- gas-phase reaction Al(CH3)F2 → Al(CH3)F + F: a collision-limit estimate on PBE0-D3(BJ) with Lindemann falloff (remark: not checked against measurements) log10 of the upper limit to the rate constant in s⁻¹ at 300 °C in 100 Pa of N2 -40.5
- gas-phase reaction SiI2(CH3)2 → SiI2CH3 + CH3: a collision-limit estimate on PBE0-D3(BJ) with Lindemann falloff (remark: not checked against measurements) log10 of the upper limit to the rate constant in s⁻¹ at 300 °C in 100 Pa of N2 -13.5